compound  space group  theory  remark  net magnetization [μB per atom]
CaHf3Se6Cl2  R-3m  DFT-r2SCAN  -  0.00
ZrFeSi  Pnma  DFT-r2SCAN  -  0.67
Cs3NaPb4  Cmcm  DFT-r2SCAN  -  0.00
Li3Pd  Fm-3m  DFT-PBE  -  0.00
ordered CoSb1.5As1.5  R-3  DFT-PBE  -  0.00
Tl2HgO2  C222_1  r2SCAN+rVV10  -  0.00
La2O2Se  Amm2  DFT-PBE  -  0.00
Er3Ni2Al2Si2  Pm  DFT-r2SCAN  4f moments left out  0.00
Mg2NiSn  F-43m  DFT-r2SCAN  -  0.00
K3CoO4  I-42m  r2SCAN+rVV10  -  0.00
LiPO2F2  P4_2mc  DFT-r2SCAN  -  0.00
Sr3Ca5Ni  P3m1  DFT-PBE  -  0.00
RbYCl4  P-1  r2SCAN0  -  0.00
LiFe3O5  P21  r2SCAN+U  -  0.00
LuAgSe2  I41md  r2SCAN+rVV10  -  0.00
AgRhSe2  P-3m1  r2SCAN+rVV10  -  0.00
NdRu2P2  I4/mmm  DFT-r2SCAN  4f moments left out  0.00
Sr2AgZn2P3  P-3m1  DFT-r2SCAN  -  0.00
ThS2  P-3m1  r2SCAN+rVV10  -  0.00
Ba2InPuO6  Fm-3m  DFT-r2SCAN  -  0.00
Nb6Co7As7  R3  DFT-r2SCAN  -  0.00
ScFe2Co  R-3m  DFT-r2SCAN  -  1.46
Ga4BiSb3  I-42m  DFT-PBE  -  0.00
YZr4Pb3Se  Cmcm  DFT-r2SCAN  -  0.00
LiRhTiO4  Pmc21  DFT-r2SCAN  -  0.00
HeAlF3  Pm-3m  r2SCAN+rVV10  -  0.00
Sr6PtHg3  Immm  DFT-r2SCAN  -  0.00
Tb2O3  C2/m  DFT-r2SCAN  4f moments left out  0.00
K2Cr3F9  P1  r2SCAN+U  -  0.79
KCdSb  P6_3/mmc  DFT-r2SCAN  -  0.00
Sr4MnO5  R-3m  r2SCAN+U  -  0.00
CsPaS3  P63/mmc  DFT-r2SCAN  -  0.00